{"formula": "RhV", "sg": "Cmmm", "case": "(0 2 1) surface plane", "xc": "r2SCAN+rVV10", "specific surface energy [J/m2]": 2.93}
{"formula": "TiN: the TiN(001) surface with 1 N, 1 Si and 1 Ti added, structure 6b4c2a", "xc": "PBEsol", "energy relative to the starting structure [eV]": 0.26}
{"formula": "Cd2SbO6P", "sg": "Cmc2_1", "xc": "r2SCAN+U, scaled to measurement", "Mn²⁺ emission energy (r2SCAN+U) [eV]": 1.97}
{"formula": "Cu2BaS2", "sg": "C2/m", "xc": "r²SCAN", "density [g/cm3]": 5.15, "E_hull (compound itself excluded from the hull) [meV/atom]": 15, "cohesive energy E_c [eV/atom]": 4.26}
{"formula": "ZrAu2Br6", "sg": "C2/m", "xc": "HSE", "calculated band gap [eV]": 2.04}
{"formula": "ZrLuTe", "sg": "P4/nmm", "case": "(1 0 1) surface plane", "xc": "r2SCAN+rVV10", "specific surface energy [J/m2]": 1.31}
{"formula": "CuK6AsO2", "sg": "C2/m", "xc": "r2SCAN+rVV10", "magnetic moment [μ_B/atom]": 0.00}
{"formula": "Li2BeSiTe4", "sg": "I-4", "xc": "r²SCAN", "density [g/cm3]": 4.23, "E_hull (compound itself excluded from the hull) [meV/atom]": -1, "cohesive energy E_c [eV/atom]": 3.20}